We ran r2SCAN on the recoil ejection of F from the surface of clean Al(110) surface after addition of 26.7 F/nm² (PKA: outermost F with 2 F–Al bonds to the surface, direction: outward normal, cell: 0.90 nm², temperature: 0 K) and found that its average F-Al bond length to the surface before the kick is 1.82 Å, its q_Bader of the kicked F (before the kick) is -0.87 e and its pre-recoil average Bader net charge of the aluminum atoms bonded to it is 2.56 e.

We ran r2SCAN on Zr on La's site next to interstitial H in hexagonal La2O3 (P-3m1) (charge -2) (remark: such values missed their lab check, which had only other elements) and found that its initial-state La 3d core-level binding energy shift relative to the pristine crystal for an atom 2.2 Å from the defect center is -0.25 eV, its initial-state La 3d core-level binding energy shift relative to the pristine crystal for an atom 2.4 Å from the defect center is 0.00 eV, its initial-state La 3d core-level binding energy shift relative to the pristine crystal for an atom 2.5 Å from the defect center is -0.01 eV, its initial-state La 3d core-level binding-energy shift relative to the perfect crystal, averaged over 2 atoms 4.5 Å from the defect center is -0.33 eV, its initial-state La 3d core-level binding-energy shift relative to the perfect crystal, averaged over 2 atoms 4.6 Å from the defect center is -0.30 eV and its initial-state La 3d core-level binding energy shift relative to the pristine crystal for an atom 4.8 Å from the defect center is -0.14 eV.

We ran DD-r2SCAN on a Re-for-Mg substitution (ReMg) in rock-salt MgO (M_tot = 2 μ_B at q = +1, M_tot = 1 μ_B at q = 0) (remark: such values missed their lab check) and found that its emission FWHM at 0 K for hole capture in charge state 0 is 0.76 eV.

We ran RPBE on r2SCAN+rVV10 geometries on a shorted capacitor of polar (Pca21) ZrO2 (001) between Mo(110) electrodes (8 cation planes thick, bcc Mo strained to fit the film, abrupt single-domain model, polarization counted from cubic fluorite, with 1 O removed for each outermost cation at its top interface, polarized toward the top interface) (remark: not checked against measurements) and found that its electric field in the film perpendicular to the interfaces (positive in the polarisation direction) is -4.3 MV/cm.

We ran PBEsol on the band of the O-H stretch of weakly hydrogen-bonded OH bonded to two Al (the lower in wavenumber of 2 such; one mode per cell) at the reacting site before the step O-SiMe3* + ZnEt2 → O-ZnEt* + SiMe3Et (earlier: SiMe3(NMe2) binds at O-H and loses NMe2 as HNMe2) on hydroxyl-terminated α-Al2O3(0001) (15.3 μ-OH/nm²) (in-plane cell area of 1.4 nm²) (remark: not checked against measurements; rough, from few k-points) and found that its IR band intensity per simulation cell (sum over both field directions parallel to the surface) is 47 km/mol.

When cluster of 2 Nb atoms on freestanding single-layer MoS2 with one S vacancy per 16 top-layer S sites (lowest-energy geometry found, no chemical reaction with the support) is calculated with rev-vdW-DF2 (remark: the same calculation in r2SCAN+rVV10 missed its lab check; rests on an intact structure that is metastable against reacting with the surface; the program warned about an electronic state; the flat form isn't level), the Eb/n relative to isolated gas-phase atoms (positive = bound) is 5.61 eV.

When the reaction SiH3CH3* → CH3* + SiH3* on W(110) is calculated with RPBE//rev-vdW-DF2 (remark: not checked against measurements), the ΔrE for separately adsorbed species is 0.28 eV.

When the reaction Rh(MeCp)* + O* → Rh(cyclo[C(CH2)CHCHCHCH])* + OH* on Rh(100) is calculated with RPBE//rev-vdW-DF2 (remark: this method puts whole depositions too far uphill; a ligand is bound by another atom than usual; an adsorbate's ring lies on the surface, and has nearly left its metal), the ΔrE for separately adsorbed species is -0.55 eV.

We ran r2SCAN on r2SCAN+rVV10 geometries on the Sr-for-Hf substitution at a (011)-plane 90° domain wall with head-to-tail polarization in the Pca2_1 phase of HfO2 (b↔c twin, twin operation (a,c,b), charge state -2, defect at (0, 0, 0) in the nonpolar parent cell, wall area 74 Å² per defect, O atoms remain in their cation tetrahedra during wall motion) (remark: not checked against measurements; the periodic cell distorts the wall's potential step; the wall slides freely from some places; uncorrected for its images' field, which can attract the wall) and found that its Ea for domain-wall motion past the defect (overall, easy direction) is 0.410 eV and its maximum cumulative energy rise as the domain wall passes the defect, harder direction is 0.594 eV.

We ran r2SCAN on Ge diffusion along the Rh(111)/O-terminated α-quartz SiO2(0001) coincidence interface (13:4 coincidence cell, rotation angle 13.9°, SiO2 strained by -1.5% and -1.5%) (remark: this method missed its lab check; an idealized interface; metastable, as the host can rebuild around the defect) and found that its energy penalty for Ge as an interstitial or interstitialcy relative to its most stable state there is 0.55 eV.

We ran BEEF-vdW on rev-vdW-DF2 geometries on an ordered monolayer of the carboxylic acid C9H18O2 (R-COOH → RCOO* + H*, R = octyl, H* on a surface anion) on uncoated rutile-phase SnO2(110) (3.11 molecules/nm², 2 per cell) (remark: not checked against measurements; sensitive to the slab's thickness) and found that its energy change per molecule on reaction of the gas with the uncoated surface (negative if energy is released) is -2.57 eV.

We ran rev-vdW-DF2//r2SCAN+rVV10 on benzotriazole adsorbed on bare monoclinic HfO2(-111) (coverage 0.76 per nm², reacted: split into C6H4N3 (on Hf) and H (on O), 1 N-H bond opened) (remark: other products may be lower) and found that its reactive adsorption energy from the gas (negative if exothermic) is -2.24 eV.

When an O atom (bonded to 2 In and 1 Ga; to 3 In and 1 Ga without the defect; 3.93 Å from the defect) at an O vacancy holding one H (charge -1; as H on metal; the missing O was bonded to 2 In and 2 Ga; nearest metals In at 1.9 Å, Ga at 1.9 Å, Ga at 2.1 Å, In at 2.6 Å and Ga at 3.5 Å) in amorphous In-Ga oxide (In:Ga = 2:1) is calculated with r2SCAN (remark: not checked against measurements; a learned potential made the glass; metals trap two of the electrons, and in HSE06 such forms are almost never as stable as charge +1; without the cell's charged background, about 0.2 eV higher per unit of positive charge; with the core hole its sign may differ), the initial-state ΔBE(O 1s) vs. the O mean in the defect-free film is -0.27 eV and the defect-induced initial-state shift in the O 1s binding energy of the same atom is -0.42 eV.

When a C atom (bonded to H, O and 2 C; C-O 1.42 Å, C-C 1.52 Å) of intact adsorbed Hf(OiPr)4 on uncovered (0001) face of ruthenium (surface coverage 0.63 nm⁻²) is calculated with r2SCAN+rVV10, the bond distance R(C–H) is 1.10 Å and the height h above the top non-H atom of the adsorbate-free slab is 4.3 Å.

We ran HISS on an O vacancy near the interface of GeO2 on Ge(001) (1.9 Å into the amorphous GeO2 from interface 1, total charge 0, reaction: Ge-Ge + H2O → Ge-OH + H-Ge) (remark: one path at one site in one model; may include a change elsewhere in the stack; the products have a lower arrangement; not checked against measurements) and found that its final-state energy relative to the isolated neutral site and gas-phase H2O is 0.59 eV.

We ran r2SCAN-D4//ωB97X-D3(BJ) on the homogeneous gas reaction of Ir(CH2CHCH2)(CO)3 with N2O yielding IrO(CH2CHCH2)(CO)3 and N2 by transfer of an oxygen atom (remark: the same calculation in ωB97M-V missed its lab check on activation energies; a far lower saddle may exist) and found that its ΔHTS (298 K, singlet, step 2 of 2, vs. separated reactants) is 5.5 kJ/mol.

We ran LAK ΔSCF on r2SCAN geometries on an O atom (neighbours Zn at 1.96 Å (which has 4 O), Zn at 2.01 Å (4 O), Zn at 2.04 Å (4 O), In at 2.17 Å (3 O); 2.91 Å from the defect) at an O vacancy (charge 0; the missing O was bonded to 2 In and 2 Zn; nearest metals In at 1.7 Å, Zn at 1.9 Å, Zn at 2.1 Å, In at 2.9 Å and Zn at 3.2 Å) in amorphous In-Zn-O with In:Zn = 1:5 (remark: not checked against measurements; a learned potential made the glass; it may ionize in a larger cell) and found that its EB(O 1s) − ⟨EB(O 1s, defect-free film)⟩ is -0.40 eV.

We ran DD-PBE0 on an O vacancy holding one H in amorphous In-Hf oxide (In:Hf = 5:1) (remark: a learned potential made the glass; not checked against measurements) and found that its σ over sites of the H insertion energy per atom, from H2 gas into the vacancy, empty charge state 0, filled charge state +1, EF = CBM is 0.39 eV and its σ over sites of the H insertion energy per atom, from H2 gas into the vacancy, empty charge state +2, filled charge state +1, EF = CBM is 0.59 eV.

When Sc on Al's site in GaAl7N8 (Cm) (an ordered alloy, on the 2a site with 4 N neighbours at a mean 1.90 Å) is calculated with DD-RSH-CAM, the PL band width W(300 K) for electron capture by the +1 state is 0.62 eV.

When the vapor-phase conversion of GeH4 and SiH2I2 into GeH3I and SiH3I by exchange of ligands is calculated with transition-state theory with Eckart tunneling on PW6B95-D3(BJ)//ωB97X-D3(BJ) (remark: not checked against measurements), the log₁₀ of the rate coefficient in cm³ molecule⁻¹ s⁻¹ at 100 °C in the high-pressure limit is -36.2, the log₁₀ of the rate coefficient in cm³ molecule⁻¹ s⁻¹ at 200 °C in the high-pressure limit is -31.2, the log₁₀ of the rate coefficient in cm³ molecule⁻¹ s⁻¹ at 300 °C in the high-pressure limit is -27.9 and the log₁₀ of the rate coefficient in cm³ molecule⁻¹ s⁻¹ at 400 °C in the high-pressure limit is -25.6.

We ran rev-vdW-DF2//r2SCAN+rVV10 on a neutral In atom on Si's site in clean Si(001)-2×1, with its top layer of P (2.36 nm² cell) (remark: r2SCAN+rVV10 missed its lab check; includes a rearrangement of the surface) and found that its layer-9-to-layer-3 segregation energy at an under-row site, negative for favourable segregation is 0.24 eV.

When a freestanding 0.41-nm-thick (112)-oriented thin film of Pt2Si (I4/mmm) (2-atomic-layer-thick film) is calculated with r2SCAN, the DOS at EF is 0.439 states/(eV atom).

We ran PBE0-D3(BJ)//ωB97X-D3(BJ) on the gas-phase ion-pair formation e⁻ + SiBr(NMe2) → SiBr⁻ + NMe2⁺ (rearranged) + e⁻ (remark: not checked against measurements) and found that its thermochemical threshold Eth(0 K) is 8.32 eV.

When C2H5/θ-CuAl2(101) (Al/Cu-terminated) (in-plane cell area 1.41 nm²) is calculated with optB88-vdW//rev-vdW-DF2 (remark: not checked against measurements), the average formation energy per adsorbate with respect to CH4 and H2 gases, 0.7 adsorbates/nm² is 0.90 eV, the average formation energy per adsorbate with respect to CH4 and H2 gases, 2.1 adsorbates/nm² is 0.88 eV, the average formation energy per adsorbate with respect to CH4 and H2 gases, 3.6 adsorbates/nm² is 0.89 eV, the average formation energy per adsorbate with respect to CH4 and H2 gases, 4.3 adsorbates/nm² is 0.89 eV, the average formation energy per adsorbate with respect to CH4 and H2 gases, 5.0 adsorbates/nm² is 0.95 eV and the average formation energy per adsorbate with respect to CH4 and H2 gases, 6.4 adsorbates/nm² is 1.06 eV.

When the gas-phase abstraction Al(CH3CH(CH3)O)(CH3)2 + O -> Al(CH3C(CH3)O)(CH3)2 + OH is calculated with transition-state theory with Eckart tunneling on PW6B95-D3(BJ)//ωB97X-D3(BJ) (remark: in ωB97M-V at 300 °C it's limited by collisions, so only an upper bound; overstated, as the saddle lies below the reactants; the pair may be trapped as a complex), the log₁₀ of the rate coefficient in cm³ molecule⁻¹ s⁻¹ at 100 °C in the high-pressure limit is -9.2, the log₁₀ of the rate coefficient in cm³ molecule⁻¹ s⁻¹ at 200 °C in the high-pressure limit is -9.2, the log₁₀ of the rate coefficient in cm³ molecule⁻¹ s⁻¹ at 300 °C in the high-pressure limit is -9.1 and the log₁₀ of the rate coefficient in cm³ molecule⁻¹ s⁻¹ at 400 °C in the high-pressure limit is -9.1.

When the reaction H(surface) + HF(g) → F(surface) + H2(g) on Ge(111), with one H on each top Ge atom, after replacing 2.4 H per nm² by F (1.25 nm² cell) is calculated with rev-vdW-DF2//r2SCAN+rVV10 (remark: r2SCAN+rVV10 missed its lab check on metals), the mean ΔE_rxn from zero up to this coverage is -0.41 eV and the ΔEr averaged over the coverage interval starting at 0.8 nm⁻² and ending at this coverage is -0.40 eV.

We ran r2SCAN+rVV10 on the reaction Si-H + HBr → Si-Br + H2 of one molecule with one Si-H bond in a-SiC:H with 42 at.% H (modeled as Si40C44H60) (cleavage of one 1.49 Å bond chosen for a low-lying product, between an attacked Si bonded to 1 H and 3 C and a leaving H bonded to 1 Si) (remark: not checked against measurements; the glass is a bond-switching model) and found that its reactant complex energy with respect to the isolated molecule and the empty glass is 0.25 eV.

We ran binary-encounter-Bethe (BEB) theory on G0W0 levels//ωB97X-D3(BJ) on gaseous MoCp2Cl2 (name: dichlorobis(cyclopentadienyl)molybdenum) (remark: not checked against measurements) and found that its peak total electron-impact ionisation cross-section is 38.1 Å² and its energy of the electron-impact ionisation cross-section maximum is 68 eV.

We ran HSE06 on r2SCAN geometries on an O atom (bonded to 3 Ga; 3.10 Å from the defect) at an O vacancy holding two H (charge +2; as one H on metal and a hydroxyl; the missing O was bonded to 3 Ga; nearest metals Ga at 1.6 Å, Ga at 2.6 Å, Ga at 3.0 Å, Ga at 3.3 Å and Ga at 3.3 Å) in amorphous Ga-Zn-O with Ga:Zn = 5:1 (remark: such values missed their lab check; a learned potential made the glass) and found that its ¹⁷O quadrupolar coupling constant C_Q is 6.17 MHz.

When interstitial O near the interface of SiO2 on the polar faces of Al0.25Ga0.75N (0.5 Å into the amorphous SiO2 from interface 2, the N face, (000-1), of Al0.25Ga0.75N against SiO2, bonded to 1 Ga + 1 Si at charge +2, bonded to 1 Ga + 1 Si at charge -2) is calculated with HISS (remark: one site in one model; the defect moves or rebonds away from this site; the same calculation in HSE06 missed its lab check), the +1/0 CTL relative to the Al0.25Ga0.75N VBM is 1.26 eV.

We ran r2SCAN+rVV10 on 5-layer MoSe2 in AbA CaC BcB CaC AbA stacking (stacking listed bottom to top, anions in uppercase) and found that its unit-cell parameter frozen at the single-layer value is 3.302 Å, its electrostatic potential difference (vacuum above minus vacuum below) is 0.0 mV and its out-of-plane dipole moment per unit area P_2D (positive upward) is 0.000 pC/m.

We ran HSE06 ΔSCF on r2SCAN+rVV10 geometries on an As atom (in a molecule with no bond to the surface; bonded to 3 C) of intact adsorbed AsEt3 on α-cristobalite SiO2(101) with 4.9 single silanols per nm² (coverage 0.61 per nm²) (remark: not checked against measurements) and found that its core-level As 3d5/2 binding-energy shift (relative to As bonded to 3 C in gaseous AsEt3) is 0.04 eV.